HISS + transition-state theory with a kT/h prefactor run on threefold-coordinated As with a dangling bond, bonded to one As, one Ga and one In, near the interface of Al2O3 on the As-terminated In0.5Ga0.5As(001) surface, 1.4 Å into the In0.5Ga0.5As from interface 2, the lower As-terminated (001) face of In0.5Ga0.5As against Al2O3, total charge 0, reaction: As• + NH3 → As-NH2 + H (remark: one path at one site in one model; the bonds that change differ from those named; the released atom ends up bonded, not free; the products have a lower arrangement; not checked against measurements) finished: zero-point-corrected log10 of the reverse reaction rate in s⁻¹ at 125 °C = 7.2, zero-point-corrected log10 of the reverse reaction rate in s⁻¹ at 400 °C = 9.7
LC-ωPBE + transition-state theory with a kT/h prefactor run on N dangling bond bonded to two Si, close to the interface of Si3N4 on polar Al0.25Ga0.75N faces, 1.8 Å into the amorphous Si3N4 from interface 2, the N face, (000-1), of Al0.25Ga0.75N against Si3N4, total charge 0, reaction: among the atoms of N• + H2, a step that breaks N-H and N-H and forms N-Si, N-H and Si-H (remark: one path at one site in one model; a more direct path may be much lower; the dangling bond's spin starts on another atom; more than one step, with one saddle converged; the products have a lower arrangement; not checked against measurements) finished: zero-point-corrected log10 of the reverse reaction rate in s⁻¹ at 125 °C = 10.9, zero-point-corrected log10 of the reverse reaction rate in s⁻¹ at 400 °C = 12.0
r2SCAN + transition-state theory with a kT/h prefactor run on O vacancy in the vicinity of the a-SiO2/a-HfO2 interface, 0.3 Å into the amorphous HfO2 from interface 1, total charge 0, reaction: the O vacancy + H2 → 2 H on its cations (remark: one path at one site in one model; the H2 is bound to the site; not checked against measurements) finished: zero-point-corrected log10 of the reverse reaction rate in s⁻¹ at 125 °C = -3.5, zero-point-corrected log10 of the reverse reaction rate in s⁻¹ at 400 °C = 3.4
HISS + transition-state theory with a kT/h prefactor run on SiO2 layer on Si0.75Ge0.25(001) strained to match silicon in-plane, Si dangling bond (backed by two Si and one Ge, a model of the Pb1 centre) near the interface, 1.0 Å into the Si0.75Ge0.25 from interface 1, total charge +1, reaction: Si-H + H in a bond of the channel → bare Si + H2 (remark: one path at one site in one model; the H2 is bound to the site; the same calculation in HSE06 missed its lab check) finished: zero-point-corrected log10 of the reverse reaction rate in s⁻¹ at 125 °C = 6.2, zero-point-corrected log10 of the reverse reaction rate in s⁻¹ at 400 °C = 9.2
r2SCAN + transition-state theory with a kT/h prefactor run on an N vacancy near the interface of Al2O3 on Al0.25Ga0.75N(0001), 1.5 Å into the Al0.25Ga0.75N from interface 1, the Ga face, (0001), of Al0.25Ga0.75N against Al2O3, total charge +1, reaction: the N vacancy + H2 → 2 H on its cations (remark: one path at one site in one model; the H2 is bound to the site; not checked against measurements) finished: zero-point-corrected log10 of the reverse reaction rate in s⁻¹ at 125 °C = -9.7, zero-point-corrected log10 of the reverse reaction rate in s⁻¹ at 400 °C = -0.2
LC-ωPBE + transition-state theory with a kT/h prefactor run on near-interface Si dangling-bond defect backed by one N and two C at nitrided SiO2 on 4H-SiC(11-20), 0.6 Å into the 4H-SiC from interface 1, total charge 0, reaction: Si• + HCl → Si-Cl + H (remark: one path at one site in one model; the products have a lower arrangement; not checked against measurements) finished: zero-point-corrected log10 of the reverse reaction rate in s⁻¹ at 125 °C = 6.5, zero-point-corrected log10 of the reverse reaction rate in s⁻¹ at 400 °C = 9.3
r2SCAN+rVV10 + transition-state theory with a kT/h prefactor run on a Si dangling bond (backed by three O) near the interface of SiO2 on Si(001) (model 2), 2.6 Å into the amorphous SiO2 from interface 1, total charge 0, reaction: Si• + H2 → Si-H + H (remark: one path at one site in one model; the products have a lower arrangement; the same calculation in HSE06 missed its lab check) finished: zero-point-corrected log10 of the reverse reaction rate in s⁻¹ at 125 °C = 10.7, zero-point-corrected log10 of the reverse reaction rate in s⁻¹ at 400 °C = 11.8
RPBE + transition-state theory with a kT/h prefactor run on a Si dangling bond (backed by two Si and one O) near the interface of HfO2/SiO2 on Si(001), 0.5 Å into the Si from interface 4, the lower (001) face of Si against SiO2, total charge 0, reaction: Si-H + H′2 → Si-H′ + HH′ (remark: one path at one site in one model; the same calculation in HSE06 missed its lab check) finished: zero-point-corrected log10 of the reverse reaction rate in s⁻¹ at 125 °C = -15.3, zero-point-corrected log10 of the reverse reaction rate in s⁻¹ at 400 °C = -3.6
HSE06 + transition-state theory with a kT/h prefactor run on O vacancy in the vicinity of the a-InGa3Zn2O8/a-HfO2 interface, 6.3 Å into the amorphous InGa3Zn2O8 from interface 1, total charge +1, reaction: H in the O vacancy → the vacancy + H on a nearby anion (remark: one path at one site in one model; the products have a lower arrangement; not checked against measurements) finished: zero-point-corrected log10 of the reverse reaction rate in s⁻¹ at 125 °C = 1.2, zero-point-corrected log10 of the reverse reaction rate in s⁻¹ at 400 °C = 6.2
HISS + transition-state theory with a kT/h prefactor run on three-coordinated Si defect (2 × N, 1 × O neighbors) near the interface of Si(001) with Si4O5N2, 1.9 Å into the amorphous Si4O5N2 from interface 1, total charge 0, reaction: Si• + NH3 → Si-NH2 + H (remark: one path at one site in one model; the bonds that change differ from those named; the released atom ends up bonded, not free; not checked against measurements) finished: zero-point-corrected log10 of the reverse reaction rate in s⁻¹ at 125 °C = -5.2, zero-point-corrected log10 of the reverse reaction rate in s⁻¹ at 400 °C = 2.4
r2SCAN + transition-state theory with a kT/h prefactor run on SiO2 on Si0.5Ge0.5(001) strained to Si, Si dangling bond (backed by two Si and one Ge, a model of the Pb1 centre) near the interface, 1.0 Å into the Si0.5Ge0.5 from interface 1, total charge +1, reaction: Si-H → bare Si + H in a nearby bond (remark: one path at one site in one model; the same calculation in HSE06 missed its lab check) finished: zero-point-corrected log10 of the reverse reaction rate in s⁻¹ at 125 °C = 6.1, zero-point-corrected log10 of the reverse reaction rate in s⁻¹ at 400 °C = 9.1
HISS + transition-state theory with a kT/h prefactor run on N dangling bond (backed by three Ga) near the interface of HfO2 on GaN(0001), 1.1 Å into the GaN from interface 2, the N face, (000-1), of GaN against HfO2, total charge 0, reaction: N• + H2 → N-H + H (remark: one path at one site in one model; the released atom ends up bonded, not free; may include a change elsewhere in the stack; not checked against measurements) finished: zero-point-corrected log10 of the reverse reaction rate in s⁻¹ at 125 °C = -5.4, zero-point-corrected log10 of the reverse reaction rate in s⁻¹ at 400 °C = 2.3
r2SCAN+rVV10 + transition-state theory with a kT/h prefactor run on O vacancy in the vicinity of the a-InGa3Zn2O8/a-Al2O3 interface, 1.3 Å into the amorphous Al2O3 from interface 2, total charge 0, reaction: the O vacancy + H2 → 2 H on its cations (remark: one path at one site in one model; not checked against measurements) finished: zero-point-corrected log10 of the reverse reaction rate in s⁻¹ at 125 °C = -5.7, zero-point-corrected log10 of the reverse reaction rate in s⁻¹ at 400 °C = 2.1
r2SCAN + transition-state theory with a kT/h prefactor run on unsaturated Si bond (backing atoms Ge, Ge, O) in the vicinity of the boundary between HfO2/SiO2 and Si0.75Ge0.25(001) constrained to the Si in-plane lattice parameter, 0.4 Å into the Si0.75Ge0.25 from interface 4, the lower (001) face of Si0.75Ge0.25 against SiO2, total charge 0, reaction: Si-H + NH3 → Si-NH2 + H2 (remark: one path at one site in one model; the products have a lower arrangement; not checked against measurements) finished: zero-point-corrected log10 of the reverse reaction rate in s⁻¹ at 125 °C = -4.8, zero-point-corrected log10 of the reverse reaction rate in s⁻¹ at 400 °C = 2.7
r2SCAN + transition-state theory with a kT/h prefactor run on O vacancy in the vicinity of the a-In3GaZn2O8/a-HfO2 interface, 0.8 Å into the amorphous HfO2 from interface 1, total charge +2, reaction: H in the O vacancy + H on a nearby anion → the vacancy + H2 (remark: one path at one site in one model; not checked against measurements) finished: zero-point-corrected log10 of the reverse reaction rate in s⁻¹ at 125 °C = -1.6, zero-point-corrected log10 of the reverse reaction rate in s⁻¹ at 400 °C = 4.6
HSE06 + transition-state theory with a kT/h prefactor run on O vacancy in the vicinity of the a-InGaZn4O7/a-Al2O3 interface, 2.1 Å into the amorphous Al2O3 from interface 2, total charge +1, reaction: H in the O vacancy → the vacancy + H on a nearby anion (remark: one path at one site in one model; not checked against measurements) finished: zero-point-corrected log10 of the reverse reaction rate in s⁻¹ at 125 °C = -0.1, zero-point-corrected log10 of the reverse reaction rate in s⁻¹ at 400 °C = 5.4